Calculated properties

Compound & Case & Method & Remark & O K-edge XANES onset energy at σ = 0.25 Mb [eV] & O K-edge XAS intensity-weighted average energy (IWAE, 528–548 eV) [eV] & Photon energy at the only peak of the oxygen K-edge X-ray absorption spectrum [eV] \\
\hline
am-InGaZnO₄ & O atom (neighbours Ga at 1.86 Å (which has 4 O), Ga at 1.87 Å (4 O), Ga at 2.05 Å (5 O), Zn at 2.17 Å (4 O)), undefected host, quenched structure no. 7, broadening width 1 eV, energies corrected to reproduce the experimental peak in ZnO & LAK with a full core hole on r2SCAN geometries & such values missed their lab check; a learned potential made the glass & 533.07 & 538.81 & 535.4 \\